Simulation summary

According to r2SCAN+U, orthorhombic CoSnO<sub>4</sub> (Pbcn, No. 60) has a calculated band gap of 1.3 eV. At the r2SCAN+rVV10 level, ScVAsSe2 (P2/m) shows a density of 5.23 g/cm³, an energy above competing phases of 60 meV/atom, a cohesive energy of 4.81 eV/atom and a states at Fermi level of 0.24 per eV per atom. According to PBEsol, cubic W<sub>3</sub>Mo<sub>3</sub>Co<sub>4</sub>Be<sub>2</sub>C<sub>2</sub> (F-43m, No. 216) has a shear modulus of 160 GPa and a Young's modulus of 409 GPa. According to diffusion Monte Carlo on cohesion (with LDA's fixed nodes), tetragonal NaSbN<sub>2</sub> (I-42d, No. 122) has a cohesive energy by diffusion Monte Carlo of 3.39 eV per atom.